DFT results

Crystal & Symmetry & Theory & Computed E_g [eV] \\
\hline
orthorhombic AgNO2 & Imm2 & r2SCAN meta-GGA & 1.57 \\